Formula, Case, Functional, Remark, Average polar displacement of Mg along a [Å], Average polar shift of Mg in the b direction [Å], Mean Mg polar displacement along the c axis [Å], Point-charge polarization with formal ionic charges [μC/cm²]
rocksalt MgO with 1 Mg replaced by Be in a supercell of 16 formula units, "(111)-oriented film under 0% biaxial strain, space group R3m, pseudocubic setting with a ≤ b ≤ c", r2SCAN+rVV10, not checked against measurements; includes local shifts around the defects, 0.017, 0.017, 0.017, 11.3